GGA-PBEsol predicts that Rh₈Li₃ZnGe₄ (I4/mmm) has a theoretical density of 9.633 g cm⁻³, a mean NN distance of 2.534 Å, a cell parameter a of 5.949 Å, a c of 11.69 Å and an average of the 14 shortest interatomic distances from the Rh site of 2.731 Å.
r2SCAN meta-GGA gives FeNi₉Cu₂ (P4/mmm) (uniaxial strain ε = +1.2% along [001]) an atomic volume of 10.8 Å^3/atom.
WC predicts that La₆C₂BiSb (Fm3̄m) has a ΔEf of -0.56 eV per atom.
r2SCAN meta-GGA predicts that Sc3Pd2Ag (P4/mmm) has a bulk modulus K of 108 GPa.
GGA-PBEsol gives MgHgGe₂P₄ (I4̄) (uniaxial strain ε = -1.2% along [001]) an atomic volume of 21.9 Å^3/atom.
EAM (force field) predicts that W₃Pb (Pm3̄n) has an atomic volume of 19.0 Å^3/atom.
PBEsol+DMFT gives WIrCo2 (Cmcm) (+0.8% biaxial strain in the (010) plane) a theoretical band-gap energy of 0.00 eV.
r2SCAN+D3(BJ) gives Au₄Ga₄Se₇Te (P3m1) (with the lattice vectors of In₄Ga₄Se₇Te) a theoretical band-gap energy of 0.00 eV.
r2SCAN meta-GGA gives Li₃Mg (I4/mmm) an atomic volume of 20.0 Å^3/atom.
r2SCAN meta-GGA predicts that Au₃Sb₂ (Ibam) has a ΔEf of 0.02 eV per atom.
PET-OMat-S (machine-learned potential) predicts that W₂Hf₃C₅ (R3̄m) has a ΔEf of -0.54 eV per atom.
optB88-vdW gives Y₂Cu₂O₅ (P4₂/m) a density of states within about 0.4 eV of the Fermi energy of 0.340 states/eV per atom.
vdW-DF3-opt2 gives Pt₅LiAg₂ (I4/mmm) a density of states within about 0.2 eV of the Fermi energy of 0.633 states/eV per atom.
r2SCAN meta-GGA gives Ga₇N₂P₅ (I4̄m2) (uniaxial ε_[001] = +2.25%, ε⊥ = 0) a reciprocal of the direction-averaged inverse hole effective mass of 0.206 m₀, an E(ε) − E(0) of 4.347 meV atom⁻¹ and an applied uniaxial stress (σ > 0 for tension) of 3.515 GPa.
HSE06 hybrid DFT gives Ag₃Cu₃Ga₂ (Pmmm) a density of states within about 0.2 eV of the Fermi energy of 0.257 states/eV per atom.
GGA-PBEsol gives CuMoO4 (Cmcm) a maximum atom-resolved spin moment of 0.608 Bohr magnetons.
TASK predicts that CdAl4Sb4Se (R3m) (-1.2% uniaxial strain along [11-20]) has a conduction-band effective mass of 0.21 m₀.
HSE06 hybrid DFT gives Mg3Pd4Al2 (P-3m1) a density of states within about 0.2 eV of the Fermi energy of 0.292 states/eV per atom.
HSE06 hybrid DFT gives LaCoGe₆ (P4/mmm) a ΔEf of -0.05 eV per atom.
SevenNet-l3i5+D3(BJ) (machine-learned potential) predicts that NaScPb₂O₆ (R3) has an elastic stiffness c44 of 48.54 GPa, a Poisson's ratio (Voigt–Reuss–Hill average) of 0.301, an aggregate compressional wave velocity VP of 4.860 km s⁻¹, a speed of sound (shear waves, polycrystal) of 2.593 km s⁻¹ and a θD from elastic constants of 362.8 K.
TPSS gives Mg₂Pd₆B (Fm3̄m) a density of states within about 0.2 eV of the Fermi energy of 0.348 states/eV per atom.
GGA-PBEsol gives H₄FeO₂Cl₂ (C2/m) (uniaxial strain ε = +1.5% along [001]) a maximum atom-resolved spin moment of 3.538 Bohr magnetons and an applied uniaxial stress (σ > 0 for tension) of 0.520 GPa.
GGA-PBEsol gives NaInTe (Cmcm) a ΔEf of -0.54 eV per atom.
r2SCAN+rVV10 gives ordered MoS₀.₅Se₁.₅ (Pm) a ΔEf of -0.71 eV per atom.